monoclinic Ga2O3, Al_Ga–v_Ga pair, charge -1, spin 1, on the Ga site with 4 O at a mean 1.84 Å and the Ga site with 4 O at a mean 1.84 Å, about C2h symmetry, nucleus: Ga with 4 O at 1.82 to 1.86 Å, 4.28 Å from the atom with the most spin, mean of 2 alike; PBEsol on HSE06 geometries (remark: the isotropic part lacks core polarization); isotropic hyperfine parameter a(⁶⁹Ga) -3.73 MHz; ⁶⁹Ga anisotropic hyperfine parameter b (A∥ = a + 2b) 0.23 MHz
GaN, P_N–v_N pair, charge 0, spin 1/2, about Cs symmetry, nucleus: Ga with 4 N at 1.94 to 1.95 Å, 3.2 Å from the atom with the most spin, mean of 2 alike; HSE06 (remark: the isotropic part lacks core polarization); isotropic hyperfine parameter a(⁶⁹Ga) 43.4 MHz; ⁶⁹Ga anisotropic hyperfine parameter b (A∥ = a + 2b) 2.17 MHz
InGaZnO4 in P2/m, Cr_Ga center, Ga and Zn ordered in rows, charge +1, spin 1, about Cs symmetry, nucleus: Ga with 4 O at 1.87 to 1.88 Å, 3.18 Å from the atom with the most spin; DD-PBE0 on HSE06 geometries (remark: the isotropic part lacks core polarization); isotropic hyperfine parameter a(⁶⁹Ga) 18.5 MHz; ⁶⁹Ga anisotropic hyperfine parameter b (A∥ = a + 2b) 1.25 MHz